Computed values

AlB2-type TaB2 [P6/mmm], Nb substituting for Ta, 25% Nb by LDA => N(E) within ~0.4 eV of EF 0.309 states/eV per atom
Cu6PAs [P4/mmm], neutral As-on-Cu antisite (next to 4 As and 8 Cu), 32-atom cell by PBEsol => N(E) within ~0.4 eV of EF 0.287 states/eV per atom